r²SCAN+SOC predicts that La6N4SeS (space group C2/m) (remark: doubtful: it includes the strain energy of another functional's geometry) has an enthalpy of mixing ΔH_mix from the P-3m1 end members La3N2S and La3N2Se of 3.532 meV/atom.